First-principles data

crystal  space group  theory  remark  magnetization M [Bohr magnetons per atom]
Au3 Cs5 Ni2 O10  P1  r²SCAN+U  the magnetic order is undecided  0.1
Cr2O3  C2/m  r²SCAN+U  -  0.0
Lu2 O2 Te1  I4/mmm  r2SCAN meta-GGA  -  0.0
Cl5 Pt1 Rb2  P4/mmm  r²SCAN+rVV10  -  0.0
Ag2 Bi1 Se4 Y1  P3m1  r²SCAN+rVV10  -  0.0
Be2 C1 Ge2 Th3  R-3m  r2SCAN meta-GGA  -  0.0
Co3 Ga1 Sn2  P6/mmm  r2SCAN meta-GGA  -  0.0
K2HfSb2  Ibam  GGA-PBE  -  0.0